lanthanum palladium ruthenium germanide (La$_{2}$Pd$_{3}$RuGe$_{4}$) (P$\bar{4}$m2, #115)
functional: hybrid DFT (HSE06)
density of states within about 0.4 eV of the Fermi level: 0.357 states/eV per atom